Calculated properties

1. 4H-silicon carbide, Hg-for-Si substitution (Hg_Si), 4H polytype, charge +1, spin 3/2, on the hexagonal site of Si, about C3v symmetry, nucleus: Si with 4 C at 1.86 to 1.88 Å, 1.86 Å from the atom with the most spin, mean of 3 alike, the lower in isotropic coupling's size of 2 such: HSE06 (remark: the isotropic part lacks core polarization) A_iso(²⁹Si) 6.20 MHz, anisotropic ²⁹Si hyperfine constant b (A∥ = a + 2b) -0.24 MHz